Q: What does PBEsol give for the band of the bend of CH bonded to two C and Ir (the 6th highest in wavenumber of 8 such; one mode per cell) at the reacting site after the step O-H* + Ir(EtCp)(cod) → O-Ir(cod)* + EtCpH (cod = 1,5-cyclooctadiene) on α-cristobalite SiO2(101) with 4.9 single silanols per nm² (1.6 nm² cell) (remark: not checked against measurements; another conformer than in r2SCAN+rVV10; the product may have lower forms; rough, from few k-points)?
A: The infrared intensity per cell, sum of the two in-plane polarizations is 16 km/mol.